Calculated properties

r2SCAN+rVV10 gives a substrate-free ZrO2 film with a thickness of 8 cation layers, cut parallel to the (110) plane of the polar Pca21 crystal (polar axis c, with 1 × (3 O replaced by 2 N) on each face per 37 Å² cell) (remark: not checked against measurements) a surface stress perpendicular to the 5.08 Å cell edge (tensile positive) of 2.98 N/m.